Simulation summary

tin(IV) fluoride (001)/Ga$_2$AsP (001) [zincblende (100)] heterointerface by r²SCAN+rVV10 with HSE06 band edges => hole barrier from SnF$_4$ into Ga$_2$AsP -6.07 eV, electron barrier from Ga$_2$AsP into SnF$_4$ -2.29 eV
barium fluoride (111)/rhombohedral molybdenum disulfide (0001) by r²SCAN+rVV10 => interface separation energy 0.266 J/m^2, shortest interfacial contact distance 2.92 angstrom, interfacial dipole energy 0.132 eV
strontium stannate (010)/cubic cesium lead bromide (100) heterointerface by r²SCAN+rVV10 with HSE06 band edges => hole barrier from SrSnO$_3$ into CsPbBr$_3$ -3.00 eV, electron barrier from CsPbBr$_3$ into SrSnO$_3$ -0.453 eV
Cu$_3$Sn (001)/zinc selenide (100) by r²SCAN+rVV10 with HSE06 band edges (remark: this method failed a lab check: a barrier's change between two metals on one substrate) => n-type Schottky barrier 1.30 eV, p-type Schottky barrier 1.04 eV
yttrium orthoaluminate (001)/trigonal silica (10-10) heterointerface by r²SCAN+rVV10 with HSE06 band edges => hole barrier from YAlO$_3$ into SiO$_2$ 1.54 eV, electron barrier from SiO$_2$ into YAlO$_3$ 1.03 eV
bismuth scandate (010)/germanium (110) heterointerface by r²SCAN+rVV10 with HSE06 band edges => hole barrier from BiScO$_3$ into Ge -3.07 eV, electron barrier from Ge into BiScO$_3$ -0.156 eV
HfTaNi$_2$Al$_2$ [Cmc2$_1$] by r2SCAN => magnetic moment 0.23 μ_B/atom
magnesium bromide (0001)/CsS (101), coincidence cell 2 by r²SCAN+rVV10 => interface separation energy 0.136 J/m^2, shortest interfacial contact distance 3.63 angstrom, interfacial dipole energy 0.341 eV
beryllium oxide (10-10)/cuprous chromite (11-20) heterointerface by r²SCAN+rVV10 with HSE06 band edges => hole barrier from BeO into CuCrO$_2$ -2.88 eV, electron barrier from CuCrO$_2$ into BeO 3.45 eV
FeAl$_3$Si$_2$ (100)/tin dioxide (101) by r²SCAN+rVV10 (remark: this method failed a lab check: work of separation) => interface separation energy 2.69 J/m^2
TaGe2 on Ge(110) by r²SCAN with HSE06 band edges => n-type Schottky barrier 0.549 eV, p-type Schottky barrier 0.104 eV
Na$_2$HgO$_2$ (001)/tetragonal barium titanate (110) by r²SCAN+rVV10 => interface separation energy 0.497 J/m^2, shortest interfacial contact distance 2.20 angstrom, interfacial dipole energy -1.31 eV
Hf$_{18}$Mo$_8$B$_3$ [C2/m], partner: sapphire(0001) by r2SCAN => interfacial work of adhesion to the α-alumina (0001) surface, computed with r2SCAN 2.13 J/m^2, wetting ratio on sapphire(0001) (r2SCAN) 0.41
titanium dioxide (110) (P4$_2$/mnm)/barium stannate (110) heterointerface, coincidence cell 2 by r²SCAN+rVV10 with HSE06 band edges => hole barrier from TiO$_2$ into BaSnO$_3$ 0.923 eV, electron barrier from BaSnO$_3$ into TiO$_2$ 1.71 eV
monoclinic alumina (100)/gallium arsenide (100) heterointerface by r²SCAN+rVV10 with HSE06 band edges => hole barrier from Al$_2$O$_3$ into GaAs -4.01 eV, electron barrier from GaAs into Al$_2$O$_3$ 1.33 eV; vs observed: the interface of GaAs with Al2O3: valence band offset 3.67 eV (GaAs's edge is the higher, film, HR-XPS core-level), conduction band offset 2.09 eV (Al2O3's edge is the higher, (100) face, ALD film on S-passivated n-GaAs, XPS and energy loss)
Fm-3m SrF2(111) on P-31m PbSb2O6(11-20) by r²SCAN+rVV10 => interface separation energy 0.942 J/m^2, shortest interfacial contact distance 2.01 angstrom, interfacial dipole energy -1.16 eV